According to DD-r2SCANH with spin-orbit coupling, PoO(SeO3) (Pmc2_1, No. 26) has a calculated band gap Eg of 4.05 eV. At the r2SCAN+rVV10 level, Ag2CuPO4 (P1, No. 1) shows a crystallographic density Dx of 6.24 g cm⁻³, an energy relative to competing phases of 70 meV per atom and an atomisation energy per atom of 4.45 eV per atom. At the DFT (r2SCAN) level, Mo8Ir (P-31m, No. 162) (non-spin-polarized) shows a crystallographic density Dx of 11.43 g cm⁻³, an atomisation energy per atom of 5.75 eV per atom and an electronic density of states at the Fermi level N(EF) of 0.77 per eV per atom. At the DD-r2SCANH with spin-orbit coupling level, Ag2S3 (Fdd2, No. 43) shows a calculated band gap Eg of 1.88 eV.